First-principles data

r2SCAN+U run on tetragonal CuCoO2 (space group P42/mmc, no. 131) finished: ρ_calc = 5.67 g/cc, E_compound − E_competing phases = 63 meV atom⁻¹
r²SCAN run on tetragonal Re8CuBe5 (space group P4/mmm, no. 123) finished: ρ_calc = 15.34 g/cc, E_compound − E_competing phases = 209 meV atom⁻¹, cohesive energy per atom = 6.03 eV per atom, electronic density of states at the Fermi level N(EF) = 0.41 per eV per atom
r²SCAN run on rhombohedral In3GaTeSe3 (space group R3m, no. 160) finished: ρ_calc = 5.21 g/cc, E_compound − E_competing phases = 16 meV atom⁻¹, cohesive energy per atom = 3.10 eV per atom
r²SCAN run on orthorhombic TaVCo2Si2 (space group Pmn21, no. 31) finished: ρ_calc = 9.04 g/cc, E_compound − E_competing phases = 13 meV atom⁻¹, cohesive energy per atom = 5.84 eV per atom, electronic density of states at the Fermi level N(EF) = 0.30 per eV per atom
r2SCAN+rVV10 run on orthorhombic CsInSb4 (space group Fdd2, no. 43) finished: ρ_calc = 5.66 g/cc, E_compound − E_competing phases = 76 meV atom⁻¹, cohesive energy per atom = 2.68 eV per atom
r²SCAN run on ThC2 (space group I4/mmm) finished: ρ_calc = 9.19 g/cc, E_compound − E_competing phases = 37 meV atom⁻¹, cohesive energy per atom = 7.41 eV per atom, electronic density of states at the Fermi level N(EF) = 0.43 per eV per atom; vs observed: ThC2 (monoclinic, C2/c): density 8.96 g/cm³, cohesive energy 7.35 eV per atom (atomization energy from thermochemical data at 298 K)
r2SCAN+U+rVV10 run on KFeSiO4 (space group Pna21) finished: ρ_calc = 3.01 g/cc, E_compound − E_competing phases = 7 meV atom⁻¹
r2SCAN+rVV10 run on CsGeSbS4 (space group P21) finished: ρ_calc = 3.76 g/cc, E_compound − E_competing phases = -4 meV atom⁻¹, cohesive energy per atom = 3.58 eV per atom
r²SCAN run on rhombohedral Pb5Te2 (space group R-3m, no. 166) finished: ρ_calc = 8.53 g/cc, E_compound − E_competing phases = 169 meV atom⁻¹, electronic density of states at the Fermi level N(EF) = 0.28 per eV per atom
r2SCAN+rVV10 run on cubic Na3SbSe3 (space group P213, no. 198) finished: ρ_calc = 4.00 g/cc, E_compound − E_competing phases = -21 meV atom⁻¹, cohesive energy per atom = 3.03 eV per atom
r²SCAN run on orthorhombic CdAsP (space group I212121, no. 24) finished: ρ_calc = 5.06 g/cc, E_compound − E_competing phases = 30 meV atom⁻¹, cohesive energy per atom = 2.59 eV per atom
r²SCAN run on beta-CuAlO2 finished: ρ_calc = 4.63 g/cc, E_compound − E_competing phases = 201 meV atom⁻¹, cohesive energy per atom = 5.38 eV per atom; vs observed: CuAlO2 (rhombohedral, R-3m): density 5.104 g/cm³ (X-ray)
r2SCAN+U run on Cs5NiO4 (space group P21/c) finished: ρ_calc = 5.03 g/cc
r²SCAN run on ScMn2 Laves phase, spin-paired calculation finished: ρ_calc = 6.29 g/cc, cohesive energy per atom = 3.29 eV per atom, electronic density of states at the Fermi level N(EF) = 1.056 per eV per atom
r2SCAN+rVV10 run on RbKTe2 (space group Pbam) finished: ρ_calc = 4.26 g/cc, E_compound − E_competing phases = 31 meV atom⁻¹, cohesive energy per atom = 2.68 eV per atom
r²SCAN run on Li3BeGeP3 (space group Cm) finished: ρ_calc = 2.50 g/cc, E_compound − E_competing phases = 77 meV atom⁻¹, cohesive energy per atom = 3.33 eV per atom
r²SCAN run on Cs4HgGa12Sb6P4 (space group I-43m) finished: ρ_calc = 5.82 g/cc, E_compound − E_competing phases = 39 meV atom⁻¹, cohesive energy per atom = 2.82 eV per atom
r²SCAN run on orthorhombic Hf2TiPt3Zn3 (space group Cmcm, no. 63) finished: ρ_calc = 13.29 g/cc, E_compound − E_competing phases = -2 meV atom⁻¹, cohesive energy per atom = 5.19 eV per atom, electronic density of states at the Fermi level N(EF) = 0.37 per eV per atom
r2SCAN+rVV10 run on Ta2SiTe4 (space group P21/c) finished: ρ_calc = 8.22 g/cc, E_compound − E_competing phases = -19 meV atom⁻¹, cohesive energy per atom = 4.95 eV per atom
r²SCAN run on monoclinic NiHf2S4 (space group Cm, no. 8) finished: ρ_calc = 6.80 g/cc, E_compound − E_competing phases = 14 meV atom⁻¹
r2SCAN+rVV10 run on trigonal Ga3Mo4Se10S (space group P321, no. 150) finished: ρ_calc = 5.84 g/cc, E_compound − E_competing phases = 9 meV atom⁻¹, cohesive energy per atom = 4.25 eV per atom
r2SCAN+rVV10 run on Li5Ir4F (space group P63/mmc) finished: ρ_calc = 11.36 g/cc, E_compound − E_competing phases = 37 meV atom⁻¹, cohesive energy per atom = 4.72 eV per atom, electronic density of states at the Fermi level N(EF) = 0.43 per eV per atom
r²SCAN run on tetragonal Sc2GaAl5 (space group P4/mmm, no. 123) finished: ρ_calc = 3.61 g/cc, E_compound − E_competing phases = 0 meV atom⁻¹, cohesive energy per atom = 4.09 eV per atom, electronic density of states at the Fermi level N(EF) = 0.30 per eV per atom
PBEsol run on tetragonal Li2Au2SnSb (space group P-4m2, no. 115) finished: ρ_calc = 8.64 g/cc, electronic density of states at the Fermi level N(EF) = 0.39 per eV per atom
r²SCAN run on orthorhombic CoAl5Te3O18 (space group Cmm2, no. 35) finished: ρ_calc = 5.53 g/cc, E_compound − E_competing phases = 0 meV atom⁻¹, cohesive energy per atom = 5.17 eV per atom
r²SCAN run on orthorhombic Mg3HfNi8Ga4 (space group Pmmm, no. 47) finished: ρ_calc = 8.09 g/cc, E_compound − E_competing phases = 52 meV atom⁻¹, cohesive energy per atom = 4.11 eV per atom, electronic density of states at the Fermi level N(EF) = 0.56 per eV per atom
r2SCAN+rVV10 run on triclinic Zr2TiS3Cl3 (space group P-1, no. 2) finished: ρ_calc = 3.66 g/cc, E_compound − E_competing phases = 17 meV atom⁻¹, cohesive energy per atom = 5.28 eV per atom, electronic density of states at the Fermi level N(EF) = 0.14 per eV per atom
r²SCAN run on tetragonal Cu2Sc2O2SeS (space group P4mm, no. 99) finished: ρ_calc = 5.29 g/cc, E_compound − E_competing phases = 92 meV atom⁻¹, cohesive energy per atom = 5.42 eV per atom
r2SCAN+rVV10 run on rhombohedral Pb3Ge10Te10S3 (space group R3, no. 146) finished: ρ_calc = 6.29 g/cc, E_compound − E_competing phases = 68 meV atom⁻¹, cohesive energy per atom = 3.39 eV per atom
r²SCAN run on hexagonal InAlO3 (space group P63/mmc, no. 194) finished: ρ_calc = 5.80 g/cc, E_compound − E_competing phases = 32 meV atom⁻¹, cohesive energy per atom = 5.45 eV per atom
r2SCAN+D4 run on rhombohedral NbS2 (space group R-3m, no. 166) finished: ρ_calc = 4.31 g/cc, E_compound − E_competing phases = 50 meV atom⁻¹, electronic density of states at the Fermi level N(EF) = 0.63 per eV per atom; vs observed: NbS2 (phase not stated): density 4.6 g/cm³
r²SCAN run on trigonal BaSrSi4 (space group P-3m1, no. 164) finished: ρ_calc = 3.81 g/cc, E_compound − E_competing phases = 21 meV atom⁻¹, cohesive energy per atom = 4.17 eV per atom, electronic density of states at the Fermi level N(EF) = 0.21 per eV per atom